Calculated properties

RPBE predicts that gallium oxide (Ga₂O₃) (No. 167) (corundum lattice, sheared along [1̄100] on the (0001) plane, remaining stresses kept at zero) (remark: the same calculation in r2SCAN missed its lab check; in r2SCAN an instability sets in before the peak) has a τ_ideal (true shear stress, first peak) of 8.52 GPa.
GGA-PBEsol gives Fe (No. 229) (sheared along [1̄1̄1] on (123), cell otherwise free to relax) (remark: this method missed its lab check; functionals differ widely for this metal) a τ_ideal (true shear stress, first peak) of 8.92 GPa and a theoretical shear strength normalised by the shear modulus of 0.099.
RPBE gives titanium oxide (TiO₂) (No. 136) (rutile-type, [010] shear of (001) planes, otherwise stress-free) (remark: the same calculation in r2SCAN missed its lab check; in r2SCAN an instability sets in before the peak) a τ_ideal (true shear stress, first peak) of 31.1 GPa.
GGA-PBEsol predicts that niobium nitride (NbN) (No. 225) (sheared along [100] on (001), cell otherwise free to relax) (remark: the same calculation in r2SCAN missed its lab check; in r2SCAN the structure is unstable, or nearly so, even before it's strained; earlier instabilities weren't tested) has a τ_ideal (true shear stress, first peak) of 8.02 GPa.
HSE06 on r²SCAN geometries gives barium fluoride (BaF₂) (No. 225) (fluorite structure, (111)[112̄] shear, other stress components relaxed) (remark: the same calculation in r2SCAN missed its lab check; in r2SCAN an instability sets in before the peak) a τ_ideal (est. at r2SCAN γ_peak) of 8.66 GPa.
RPBE gives CuAl₂ intermetallic (No. 140) (C16-type structure, fully relaxed shear deformation in the (110)[11̄1] system) (remark: the same calculation in r2SCAN missed its lab check) a τ_ideal (true shear stress, first peak) of 5.64 GPa.
r²SCAN predicts that niobium carbide (NbC) (No. 225) (sheared along [11̄0] on (110), cell otherwise free to relax) (remark: this method missed its lab check; in r2SCAN an instability sets in before the peak) has a τ_ideal (true shear stress, first peak) of 36.0 GPa and a theoretical shear strength normalised by the shear modulus of 0.131.
GGA-PBEsol predicts that Pd (No. 225) (sheared along [1̄1̄2] on (111), cell otherwise free to relax) (remark: the same calculation in r2SCAN missed its lab check; in r2SCAN an instability sets in before the peak) has a τ_ideal (true shear stress, first peak) of 8.37 GPa.
RPBE gives ZrAl₃ intermetallic (No. 139) (D0₂₃ type, shear strain on (010) along [100], other five stress components kept at zero) (remark: the same calculation in r2SCAN missed its lab check) a τ_ideal (true shear stress, first peak) of 15.4 GPa.
RPBE gives PtAl₂ intermetallic (No. 225) (fluorite structure, (111)[1̄1̄2] shear, other stress components relaxed) (remark: the same calculation in r2SCAN missed its lab check; in r2SCAN an instability sets in before the peak) a τ_ideal (true shear stress, first peak) of 2.33 GPa.
r²SCAN predicts that PtSi (Pnma) (MnP-type structure, axes b < a < c, in shear on (010) along [001], other stresses relaxed) (remark: this method missed its lab check; in r2SCAN the structure is unstable, or nearly so, even before it's strained; earlier instabilities weren't tested) has a τ_ideal (true shear stress, first peak) of 10.1 GPa.